{"compound": "Si4CGe3", "space_group": "P-4m2, No. 115", "system": "neutral Ge vacancy (site 1 of 2), 64-atom cell", "method": "HSE06", "mean density of states in a window of roughly ±0.4 eV centred on E_F [states/eV per atom]": 0.032}
{"compound": "In2Al3GaP4As2", "space_group": "C2, No. 5", "method": "r²SCAN", "K_0 [GPa]": 77}
{"compound": "Sc2GaAl2N5", "space_group": "R3m, No. 160", "system": "Hg on the Al site (site 2 of 2), 1 in 8", "method": "r²SCANh", "theoretical widest gap in the density of states around E_F [eV]": 1.280, "theoretical gap between the highest occupied and lowest unoccupied levels [eV]": 0.000, "cell spin magnetic moment [μB]": 1, "maximum site-projected spin moment [μB]": 0.126}
{"compound": "Li5HF4", "space_group": "R-3m, No. 166", "system": "neutral Li vacancy (site 2 of 3), 40-atom cell, from the pure elements", "method": "GGA-PBEsol", "defect formation energy [eV]": 3.86}